| Formula | Symmetry | Case | Method | Remark | Result |
|---|---|---|---|---|---|
| tetragonal indium(III) telluride (In$_2$Te$_3$) | I4$_1$md, tetragonal | Zn$_{In}$ | r2SCAN+rVV10 with HSE06 band edges | further charges may be stable | acceptor ionization energy (0/-) 0.40 eV; E$_c$ − ε(0/-) 1.51 eV |
| hexagonal AuNbS$_2$ (10$\bar{1}$1) | P$\bar{6}$m2, hexagonal | outermost layer a half layer of S, subsurface S and Nb | r²SCAN | - | work function 5.31 eV |
| VAu2 | Immm | (011) surface, ending in V over Au | r²SCAN | - | work function 3.92 eV |
| cubic ordered Ga$_{0.25}$Al$_{0.75}$P | P$\bar{4}$3m, cubic | P$_{i}$ | r2SCAN with HSE06 band edges | - | ε(3+/+) − E$_v$ 0.15 eV; E$_c$ − ε(3+/+) 2.16 eV; ε(+/0) − E$_v$ 1.26 eV; donor ionization energy (+/0) 1.05 eV; acceptor ionization energy (0/-) 1.33 eV; E$_c$ − ε(0/-) 0.98 eV |